DFT results

Bi2Te2S, two-dimensional structure by DFT (PBE) => VBM depth below vacuum 5.47 eV